## Ru7Co (space group Im-3m, no. 229)
GFN1-xTB (tight binding) results
volume: 14.4 Å³/atom